With r2SCAN with semicore states, we obtain for an In atom (bonded to 4 O at 2.05 to 2.09 Å) in a-InGaZnO4 obtained at a quenching rate of 270 K ps⁻¹ (defect-free, quenched sample 2) (remark: such values missed their lab check, which had only other elements; a learned potential made the glass) a ¹¹⁵In quadrupole coupling C_Q (eQV_zz/h) of 306 MHz.